crystal; symmetry; case; method; wavenumber of the lowest-lying optical phonon at the Brillouin zone centre (negative if imaginary) [cm^-1]
CaMn2P2; P-3m1; +1.5% uniaxial strain along [0001]; DFT-PBEsol; 154.7
trigonal ordered W0.75Mo0.25Se0.5Te1.5; No. 156; uniaxial strain ∥ [1-100]: +2.4%; r²SCAN+rVV10; 15.04
tetragonal ordered Pd3AuMg1.5Cd0.5; No. 107; -; DFT-r2SCAN; 26.31
tetragonal Si3CGe2; No. 119; uniaxial strain ∥ [110]: -2.4%; DFT-PBEsol; 79.54
BiSbTe2I2; Pm; -; HSE06+D3; 43.18
tetragonal RuPt2RhAl2; No. 115; -; DFT-HSE06; 65.70
L21 MnRh2Ti; -; lattice fixed to that of MnRh2Ga; DFT-HSE06; 210.3
rhombohedral NiSiO3; No. 148; uniaxial strain ∥ [0001]: -2.25%; DFT-HSE06; 214.3